Computed values

PBEsol on HSE06 geometries gives a complex of Mg substituting for B and O substituting for N in hexagonal BN (at the measured lattice, charge +1, spin 1/2, about Cs symmetry, nucleus: B with 3 N at 1.43 to 1.47 Å, 1.43 Å from the atom with the most spin, mean of 2 alike) a ¹¹B Fermi contact term A_iso of -0.30 MHz, an axial part b of the boron-11 hyperfine tensor (where A∥ = a + 2b) of 3.99 MHz, a boron-11 quadrupole coupling constant (QCC) of 3.35 MHz and a local spin population from Voronoi analysis of 0.013 electrons.

PBEsol on rescaled r²SCAN geometries gives vacancy-trapped boron in Ta in Im3̄m (remark: not checked against measurements) a common logarithm of the vacancy content per matrix atom that puts half of the B in B–vacancy complexes at 100 °C of -22.2, a common logarithm of the vacancy content per matrix atom that puts half of the B in B–vacancy complexes at 400 °C of -13.0 and a common logarithm of the vacancy content per matrix atom that puts half of the B in B–vacancy complexes at 800 °C of -8.8.

r²SCAN+rVV10 predicts that polar orthorhombic (Pca21) Hf0.5Zr0.5O2 with Pr on 12.5% of the cation sites and compensating vacancies on 3.12% of the O sites (stress-free, one quasi-random Hf14Zr14Pr4O62 cell, single domain, axis 1 the long one and 3 along the polarization as counted from fluorite) (remark: not checked against measurements) has a C11 of 313 GPa, a C22 of 357 GPa, a C33 of 359 GPa, a C23 of 129 GPa, a C13 of 113 GPa and a C12 of 140 GPa.

PBEsol predicts that the band of the antisymmetric Hf-O stretch of OH bonded to two Hf (3 modes per cell) at the reacting site after the step O-H* + HfCl4 → O-HfCl3* + HCl on hydroxylated monoclinic HfO2(001), with 7.6 bridging OH per nm² (1.1 nm² cell) (remark: not checked against measurements; the product may have lower forms; less sure, as it couples to atoms that were held) has an IIR per cell (E ⊥ surface) of 7.2 km/mol.

G0W0@ωB97X-D3(BJ)//ωB97X-D3(BJ) gives gaseous HfCl3(Me-amd) (name: trichloro(N,N'-dimethylacetamidinato)hafnium) (remark: not checked against measurements) an IE of occupied level 1, numbered from the top with degenerate levels merged of 9.0 eV, an IE of occupied level 2, numbered from the top with degenerate levels merged of 10.9 eV, an IE of occupied level 3, numbered from the top with degenerate levels merged of 11.1 eV, an IE of occupied level 4, numbered from the top with degenerate levels merged of 11.4 eV, an IE of occupied level 5, numbered from the top with degenerate levels merged of 11.8 eV and an IE of occupied level 6, numbered from the top with degenerate levels merged of 12.0 eV.

ωB97M-V/SMD//B3LYP-D4 gives the SiH₃-SiH₃ silicon cluster model with its Si-Si bond oxidized by H₂O₂ in aqueous solution (reactants plus 6 explicit H2O, etchant conc. 1 M, multistep oxidative route) (remark: this method missed its lab check) an Eel(reactant complex) − Eel(separated reactants) of -19.2 kJ mol⁻¹, a ΔE_elec of TS1 (Si–O formation, 2 H transfers) vs. separated reactants of 55.2 kJ mol⁻¹, an Eel(adduct intermediate) − Eel(separated reactants) of 42.0 kJ mol⁻¹, an electronic energy of the second transition state relative to the separated reactants (Si-O forms, Si-Si breaks, O-O breaks and 2 H transfers) of 83.0 kJ/mol and an electronic energy of the post-reaction complex with respect to the separated reactants of -524.5 kJ mol⁻¹.

LAK on r²SCAN+rVV10 geometries gives Re-doped 2H-MoTe₂ (P63/mmc, 12.5% of Mo sites substituted, 1.6×10²¹ cm⁻³) (layered bulk, q = 0 dopants in a periodic supercell, cell fixed at the host r2SCAN+rVV10 lattice, dopant site mm2, spin-orbit coupling not included) (remark: not checked against measurements; another form is close in energy, and other methods may prefer it; one dopant per cell can't show mixed charge states) a host-band free-carrier density normalised to the dopant density of 0.00.

HSE06 gives N_Si at a Si dangling-bond site backed by three Si atoms near the Si(001)/SiO₂ interface (Si side of interface 2, d = 0.8 Å) (remark: one site in one model; one charge is only metastable; this method missed its lab check) a defect level (0/-1) above EV of silicon of 1.27 eV and a defect level (-1/-2) above EV of silicon of 1.54 eV.

HSE06-D3(BJ)//r²SCAN+rVV10 predicts that the reaction AlBr2* + F* + HBr(g) → AlBr3* + HF(g) at a top Al atom (originally bonded to 5 F) on (112̄0) face of alpha-AlF₃ (in-plane supercell area: 1.39 nm2) (remark: not checked against measurements; a state may be metastable) has a reaction energy of ligand uptake of 0.43 eV.

r²SCAN+rVV10 predicts that a Xe atom (no bond to the surface) of reacted XeF2 (split into Xe (with no bond to the surface) and 2 × F (on Si)) on NH₂/H-terminated Si(100)-(2×1) (one of each per dimer, all NH₂ on the same side of the dimer row) (surface coverage 0.85 nm⁻²) (remark: other products may be lower) has a height above the topmost non-hydrogen atom of the adsorbate-free surface of 2.3 Å.

PBEsol predicts that randomly distributed W_Mo substitutional defects in Mo in Im3̄m (6.0 defects per 100 lattice sites) has a g(EF), electronic density of states per atom at the Fermi level of 0.55 states/(eV atom).

optB86b-vdW on r²SCAN geometries gives Hf solute in molybdenum carbide (MoC) in P6̄m2 (chemical potentials bounded by the elemental phases or spontaneous vacancy formation, competing compounds not considered) (remark: the same calculation in r2SCAN missed its lab check) a Q (V_Mo mechanism, equilibrium, Mo-rich, from the most stable site) of 8.75 eV and an equilibrium activation energy for diffusion by the Mo vacancy mechanism, relative to its most stable site (C-rich limit) of 8.30 eV.

r²SCAN ΔSCF on r²SCAN+rVV10 geometries predicts that an F atom (bonded to 2 Cu of the surface; F-surface Cu 2.01 Å) of reacted SF6 (split into F3S (with no bond to the surface) and 3 × F (on Cu)) on bare Cu(100) (coverage 0.99 per nm²) (remark: its lab check passed, but had no case like this; other products may be lower) has a F 1s core-level binding energy relative to EF (calibrated against one experimental peak) of 683.03 eV.

TASK on r²SCAN geometries gives ZnSe (F-43m) with 6.25% of the Zn atoms replaced by Li (1.4×10²¹ cm⁻³) (regularly spaced neutral dopants, constrained to the pristine r2SCAN cell, no SO coupling) (remark: not checked against measurements) a number of mobile holes per impurity atom of 1.

ωB97M-V/SMD//B3LYP-D4 gives the aqueous cleavage of the Si-O bond of Si(OSiH₃)₃-OH (a cluster model of SiO₂) by water (helped by acetic acid) (1 M etchant, 3 more waters treated explicitly, associative channel) (remark: this method missed its lab check) an Eel(reactant complex) − Eel(separated reactants) of -48.5 kJ mol⁻¹, an electronic energy of the Si–O bond-forming first transition state with respect to the separated reactants of -12.3 kJ mol⁻¹, an Eel(adduct intermediate) − Eel(separated reactants) of -17.2 kJ mol⁻¹, an electronic energy of transition state 2, where the silicon–oxygen bond breaks and 2 hydrogen transfers occur, relative to infinitely separated reactants of 16.4 kJ mol⁻¹ and an electronic energy of the post-reaction complex with respect to the separated reactants of -47.1 kJ mol⁻¹.

HSE06 on r²SCAN+rVV10 geometries gives a freestanding (100)-oriented ZrO₂ thin film 6 cation layers thick, cut from the ferroelectric orthorhombic Pca2_1 phase (polar c axis, 2 O replaced with F (2 F per O) on each face of a 26 Å² surface cell) (remark: not checked against measurements; the bare film is only metastable) a substitution energy per O replaced with 2 F, relative to the clean slab, with HF as reactant and H₂O as by-product (negative if exothermic) of -1.991 eV and an ionisation energy minus that of the adsorbate-free film (taken from the bulk valence band edge, mean of both sides) of 1.70 eV.

LDA gives HfO₂ in the tetragonal P42/nmc phase with 9.38% scandium and 9.38% vanadium substitution on the cation sublattice (stress-free, Hf₂₆Sc₃V₃O₆₄ SQS supercell, one configuration) (remark: the same calculation in r2SCAN+rVV10 missed its lab check; the tetragonal cell is distorted, and is tetragonal only on average; the cell is held, and may deform if free; linear only in small fields) an orientationally averaged static dielectric constant, clamped cell of 43.3, a smallest principal component of the clamped static dielectric tensor of 21.5, an intermediate principal clamped static permittivity ε^S of 45.3 and a largest principal static relative permittivity ε^S of 63.2.

r2SCAN gives diffusion of Al along the (112̄2)[11̄00] symmetric tilt GB in hcp Ru (remark: this method missed its lab check) a Q = E_f + Em along [11̄00] (E_f = 0 if no defect must form) of 4.10 eV, a Q = E_f + Em along [112̄3̄] (E_f = 0 if no defect must form) of 3.61 eV, an activation energy in the easiest direction minus the bulk value of -1.15 eV and a minimum Qgb plus segregation energy, relative to lattice diffusion of -1.46 eV.

LC-ωPBE-D3(BJ)/SMD//B3LYP-D4 gives the aqueous cleavage of the Si-C bond of SiH-CH2 at a corner of the cage Si4(CH2)6, whose other corners bear H (a cluster model of SiC) by HF (explicit solvation +3 H2O, 1 M etchant, an alternative to the best path found, dissociative) (remark: this method missed its lab check) a ΔG‡ at 25 °C (maximum rise in G from the reactants or any prior minimum) of 193.6 kJ mol⁻¹.

PBEsol on HSE06 geometries predicts that a complex of Ge substituting for Y and N substituting for O in cubic Y₂O₃ in Ia3̄ (charge +1, spin 1/2, on the Y site with 6 O at a mean 2.28 Å, about C1 symmetry, nucleus: O with 3 Y at 2.18 to 2.22 Å, 2.75 Å from the atom with the most spin) has an isotropic ¹⁷O hyperfine constant A_iso of -14.9 MHz, an A_dip(¹⁷O) (A∥ = A_iso + 2A_dip) of -17.8 MHz, an e²qQ/h for ¹⁷O of -1.78 MHz and a local spin population from Voronoi analysis of 0.116 electrons.

HSE06-D3(BJ)//r²SCAN+rVV10 gives the reaction O-GaMe2* + H2O2 → O-GaMe(OMe)* + H2O (oxidant's insertion; following O-H* + GaMe3 → O-GaMe2* + CH4; the grafted Ga is bonded to one O and one OH of the surface) on hydroxylated β-Ga₂O₃(010) with 5.8 terminal and 5.8 bridging OH/nm² (1.37 nm² simulation cell) (remark: not checked against measurements) an adsorption energy before reaction, E(adsorbed) − E(separated) of -0.88 eV, an energy of reaction between isolated reactants and isolated products of -3.99 eV, a reaction energy for the lowest-energy site found, between separated reactants and separated products of -4.07 eV, a reaction energy ΔE, separated reactants → adsorbed products (before desorption) of -4.68 eV and an energy needed to release the adsorbed product into the gas phase of 0.70 eV.

rev-vdW-DF2 predicts that solid Ga(C4H10NO)(tBu)2 (C4H10NO has SMILES CNCCC[O-]) (molecular crystal, space group Pbcn, 8 formula units per primitive cell) has a density of 1.248 g/cm3, a minimum lattice parameter, min(a, b, c) of 9.892 Å, an intermediate unit cell dimension of 15.385 Å and a longest unit-cell edge of 19.025 Å.

rev-vdW-DF2 gives SiBrN(CH₃)₂ adsorbed on the Si-terminated HfSi(210) surface (b < c < a) a net charge of the adsorbed species by Bader analysis of -0.64 e, a work function change upon adsorption at one adsorbate per 1.07 nm² of -0.45 eV and a maximum harmonic vibrational wavenumber of the adsorbate of 3013 cm⁻¹.

r2SCAN predicts that an O atom (bonded to 2 In and 2 Zn; 2.47 Å from the defect) at interstitial H (charge -1; as H on metal; nearest metals Ga at 1.6 Å, Zn at 1.9 Å, Zn at 3.1 Å, In at 3.2 Å and In at 3.3 Å) in amorphous In-Ga-Zn oxide (In:Ga:Zn = 2:1:3) (remark: such values missed their lab check; a learned potential made the glass; usually not the lowest form at this charge; includes a lasting rearrangement of the glass) has a ¹⁷O QCC (C_Q) of 2.28 MHz and an EFG asymmetry parameter η of 0.30.